DFT results

| Crystal | Symmetry | System | Method | Density of states within about 0.2 eV of the Fermi level [states/eV per atom] |
|---|---|---|---|---|
| Au8AgZn6 | - | (0001) film, about 11 Å thick (on the ordered crystal's own axes) | r2SCAN | 0.287 |
| hexagonal Ge2Ru3Sc3Si | P-62m, hexagonal | (10-10) surface, thickness t = 12.0 Å | vdW-DF2 | 0.534 |
| Ge6NbTi2 | - | (001) thin film, ~14 Å thick ({0001} of the parent hexagonal lattice), outermost Ti replaced by Mo | HSE06 | 0.435 |
| tetragonal GaSbSn2 | I-42d, tetragonal | (110) surface, thickness t = 4.5 Å | HSE06 | 0.320 |